DFT results

With DFT-PBEsol, we obtain for randomly placed Ti vacancies in TiN in Fm-3m (12.0 per 100 lattice sites, or 24% of the Ti sites) a typical Ti–Ti NN distance of 2.88 Å, a typical nearest-neighbor distance from Ti to N of 1.93 Å and a typical N–N NN distance of 2.78 Å.